formula & symmetry & functional & remark & result \\
\hline
V4Fe5Ga & P4/mmm & r²SCAN & metallic, and in good metals electrons carry most of the heat & Pugh's ratio B/G 1.24; longitudinal sound velocity 5.68 km s⁻¹; shear sound velocity 3.54 km s⁻¹; average sound velocity 3.90 km s⁻¹; Debye temperature T$_{D}$ 501 K; theoretical minimum κ$_{L}$ 1.3 W m⁻¹ K⁻¹ \\
orthorhombic NaCuThSe$_{3}$ & Cmcm & r²SCAN+rVV10 & - & energy separation between the two highest valence bands 0.00 eV \\
CoSeO3·H2O & P2_1/c & HSE06 & - & largest unsigned sphere-projected magnetic moment among cobalt sites 2.62 μ_B \\
orthorhombic ScHfIr & Pnma & r²SCAN & - & C11 153 GPa; C12 96.4 GPa; C13 98.0 GPa; C22 197 GPa; C23 115 GPa; C33 203 GPa \\
LaYBi & I4/mmm & r²SCAN+rVV10 & - & La 5d partial density of states at the Fermi level per eV per La atom 1.04; La 4f partial density of states at the Fermi level per eV per La atom 0.11; Y 4d partial density of states at the Fermi level per eV per Y atom 0.90; Bi 6s partial density of states at the Fermi level per eV per Bi atom 0.004; Bi 6p partial density of states at the Fermi level per eV per Bi atom 0.053 \\
KCoPO4·H2O & Pc & r²SCAN+U & - & Co quadrupolar coupling constant C$_{Q}$ (absolute value) 92.8 MHz; highest NQR transition frequency for Co 18.9 MHz; V$_{zz}$ at the P nucleus -2.71 ×10²¹ V/m²; η$_{Q}$(P) 0.56 \\
orthorhombic ScNb$_{2}$C$_{3}$ & Pnma & r²SCAN & - & K$_{0}$ 266 GPa \\
ScGeSe & P4/nmm & r²SCAN & - & R at λ = 450 nm 42 %; R at λ = 550 nm 40 %; R at λ = 633 nm 52 %; R at λ = 650 nm 53 % \\
trigonal W$_{3}$Te$_{2}$Se$_{4}$ & P3m1 & r²SCAN shifted to the HSE06 gap with spin–orbit coupling & - & real part of the refractive index at 589 nm with the electric field perpendicular to c 4.57; n$_{c}$(589 nm) 3.34 \\
K2RuCl4F2 & C2/m, no. 12 & r²SCAN & - & energy separation to the next valence band of the same spin 0.56 eV \\
ZrTa2AlC2 & P63/mmc & r²SCAN & - & N(E$_{F}$) including spin-orbit coupling 0.23 per eV per atom; cohesive energy including spin-orbit coupling 7.32 eV per atom \\
orthorhombic Co$_{6}$OF$_{11}$ & Amm2 & r²SCAN+U & - & a-axis hole effective mass 2.8 m0 \\